First-principles data

Within r²SCAN+rVV10, SiHCl₃ adsorbed on the bare (100) facet of Cu (coverage 0.99 per nm², reacted: split into SiHCl2 (on Cu) and Cl (on Cu), 1 Si-Cl bond opened) (remark: this method missed its lab check; other products may be lower) is found to have a reactive adsorption energy from the gas (negative if exothermic) of -1.82 eV.
GaMe3 adsorbed on α-cristobalite SiO2(101) with 4.9 OCH3 per nm² (coverage 0.61 per nm², reacted: split into GaC2H6 (on O) and C2H6 (with CH3 from the surface, unbound), 1 Ga-C bond opened) was studied in RPBE-D3//r²SCAN+rVV10 (remark: not checked against measurements; other products may be lower), where its reactive adsorption energy from the gas (negative if exothermic) equals -2.12 eV.
GaMe3 adsorbed on GaAs(110), with one OH on each top Ga and one H on each top As (coverage 0.74 per nm², reacted: split into GaC2H7O (with OH from the surface, unbound) and CH3 (on Ga), 1 Ga-C bond opened) was studied in rev-vdW-DF2//r²SCAN+rVV10 (remark: not checked against measurements; the surface is metastable, as it has a lower form; other products may be lower), where its reactive adsorption energy from the gas (negative if exothermic) equals -1.52 eV.
SiH2(NHtBu)2 adsorbed on bare β-Si3N4(0001) (coverage 0.67 per nm², reacted: split into SiC8H19N2 (on N and Si), H (on Si) and 2 × H (on N), 1 Si-H and 2 N-H bonds opened) was studied in ωB97M-V//r²SCAN+rVV10 (remark: not checked against measurements; the surface is metastable, as it has a lower form; other products may be lower), where its reactive adsorption energy from the gas (negative if exothermic) equals -7.25 eV.